Computed values

bare Ru(0001), bis(ethylcyclopentadienyl)ruthenium adsorbed on a full inhibitor layer of butylsilane (bound by SiH3(nBu) → SiC4H10* + H2; 6.3 per nm²), less one molecule per cell,, 1.57 nm² cell
functional: r2SCAN+rVV10
remark: the reference layer relaxed to a lower form
shortest distance from the molecule's H to an inhibitor's H: 2.25 Å
height of the precursor's Ru above the undisturbed layer's top heavy atom: 2.9 Å
net Bader charge of the adsorbed molecule: 0.01 e

bare Cu(111) slab, bis(ethylcyclopentadienyl)ruthenium adsorbed on a full inhibitor layer of isopropanol (bound by iPrOH → C3H7O* + ½ H2; 3.4 per nm²), 1.48 nm² cell
functional: r2SCAN+rVV10
shortest distance from the molecule's H to an inhibitor's H: 2.29 Å
height of the precursor's Ru above the undisturbed layer's top heavy atom: 3.3 Å
net Bader charge of the adsorbed molecule: 0.01 e

bare W(110), tetrakis(dimethylamido)molybdenum adsorbed on a full inhibitor layer of aniline (bound by aniline → C6H6N* + ½ H2; 2.7 per nm²), 1.48 nm² cell
functional: r2SCAN+rVV10
shortest distance from the molecule's H to an inhibitor's H: 1.89 Å
height of the precursor's Mo above the undisturbed layer's top heavy atom: 1.5 Å
net Bader charge of the adsorbed molecule: 0.17 e